Computed values

DFT (r2SCAN) predicts that Cu7Sn6Bi2 (No. 164) (remark: with spin-orbit coupling) has an energy relative to competing phases of 51 meV per atom.